α-Al2O3 (R-3c), Cr on Al's site, charge 0, spin 3/2, about C3 symmetry, nucleus: Cr with 6 O at 1.94 to 1.99 Å, part of the defect and with the most spin by hybrid DFT (HSE06) (remark: not checked against measurements) → C_Q(⁵³Cr) -0.88 MHz, electric field gradient asymmetry parameter 0.00
gaseous SeO(OH), name: hydroxooxoselenium by ωB97M-V//ωB97X-D3(BJ) (remark: not checked against measurements) → vertical ionisation energy (VIE) 9.26 eV, adiabatic ionisation energy 9.04 eV, EA_v 1.09 eV, adiabatic electron affinity (AEA) 1.42 eV, anion vertical detachment energy 1.64 eV
adsorbate layer of OH on TaSi₂(10-12) with Si termination, surface cell area 1.53 nm² by optB88-vdW//rev-vdW-DF2 (remark: not checked against measurements) → average formation energy per adsorbate with respect to H₂O and H₂ gases, 0.7 adsorbates/nm² -1.21 eV, average formation energy per adsorbate with respect to H₂O and H₂ gases, 2.0 adsorbates/nm² -1.20 eV
O loss from MoO₂* to give MoO* and O* on the Si-terminated (112) facet of tetragonal-phase MoSi₂ already covered by 12.1 O adatoms per nm², surface cell area 1.24 nm² by harmonic transition-state theory on optB88-vdW//rev-vdW-DF2 (remark: the same calculation in rev-vdW-DF2 missed its lab check on clean surfaces' barriers; the surface itself rearranges; the layer rearranges into a higher form than its reference, and a lower one may exist; the layer has a lower arrangement that the search missed; may include a further rebuilding of the surface) → log10(k_1/s⁻¹), forward step, T = 200 °C 0.1, log10(k_1/s⁻¹), forward step, T = 300 °C 2.3, log10(k_1/s⁻¹), forward step, T = 400 °C 3.9
single Mo atom adsorbed on a pseudomorphic Ru bilayer on Ir(111) by r²SCAN+rVV10 (remark: this method missed its lab check on metal adatoms; the program warned about an electronic state; the added element's arrangement is assumed) → atomic adsorption energy with respect to the isolated atom (negative means binding) -5.048 eV
Mg–Ti pair (neutral atoms, isolated), lowest-energy state found, classical scattering from the repulsive branch, Mg incident on Ti at rest, as a function of laboratory energy by scalar-relativistic r²SCAN (remark: not checked against measurements) → nuclear stopping cross section per target atom at a projectile energy of 151 eV 208 eV Å², nuclear stopping cross section per target atom at a projectile energy of 452 eV 329 eV Å², nuclear stopping cross section per target atom at a projectile energy of 1508 eV 489 eV Å², nuclear stopping cross section per target atom at a projectile energy of 4523 eV 648 eV Å²
gas-phase fragmentation [TiCl(OH)]⁺ → [TiCl]⁺ + OH by ωB97M-V//ωB97X-D3(BJ) (remark: not checked against measurements) → energy of dissociation at 0 K 4.73 eV
Ni–Ga pair (neutral atoms, isolated), head-on approach along the lowest potential curve found, at the stated c.m. energy by scalar-relativistic LDA (remark: not checked against measurements) → distance of closest approach r_0 at E = 1 eV 1.593 angstrom, distance of closest approach r_0 at E = 3 eV 1.528 angstrom, distance of closest approach r_0 at E = 10 eV 1.389 angstrom, distance of closest approach r_0 at E = 30 eV 1.208 angstrom, distance of closest approach r_0 at E = 100 eV 0.983 angstrom, distance of closest approach r_0 at E = 300 eV 0.769 angstrom
clean InN(10-10) surface, reaction NH3(g) → NH2* + H* (dissociative adsorption; NH2 goes to the In atom and H to the N atom) at two bonded surface atoms (bare In and bare N), 1.61 nm² surface cell by r²SCAN+rVV10 → Bader charge on the reacting In atom in the transition state 1.57 e, Bader charge on the reacting H atom in the transition state 0.49 e
COOH* dissociation to CO* + OH* on β-Mo₂N(001) (Mo/N termination) by r²SCAN+rVV10//rev-vdW-DF2 (remark: not checked against measurements) → surface reaction energy ΔE, each adsorbate in its own cell -0.62 eV
freestanding HfO₂ membrane with (110) faces and 6 cation layers, derived from the tetragonal P42/nmc polymorph, hkl for a 3.6 × 3.6 × 5.2 Å cell, ε_biax = +1.5%, bare, symmetry enforced by PBEsol on r²SCAN+rVV10 geometries (remark: not checked against measurements; keeps its phase only while its symmetry is held) → surface energy σ (mean of both faces, relative to the equally strained crystal) 2.02 J m-2, E_rel (ref. bulk m-phase, P21/c, at zero strain) 717.4 meV per cation, magnitude of the vacuum-level offset between the two faces 0.00 eV
bare (-111) surface of monoclinic ZrO₂, N atom (in C2H6N; bonded to 2 C, and to Zr of the surface) of the adsorbed product of the step Hf(NMe2)4 → Hf(NMe2)3* + NMe2*, areal coverage of 0.75 per square nanometer by r²SCAN on r²SCAN+rVV10 geometries (remark: the product may have lower forms) → N Bader charge (ground state) -1.29 e, Bader charge on core-ionised N, counting the hole's positive charge -1.20 e, adsorbate's uptake of Bader electrons in response to core ionisation (overstates the charge transfer) 0.31